{"compound": "Ge2Si3C2", "space_group": "R3m", "method": "MACE-MPA-0 (machine-learned potential)", "incompressibility [GPa]": 117}
{"compound": "InZrCu4", "space_group": "F-43m", "method": "DFT-HSE06", "incompressibility [GPa]": 124}
{"compound": "Pt8Sn", "space_group": "I4/mmm", "method": "DFT-PBEsol", "incompressibility [GPa]": 263}
{"compound": "In3Ga2AsP4", "space_group": "Imm2", "method": "PET-MAD-S 1.6 (machine-learned potential)", "incompressibility [GPa]": 68}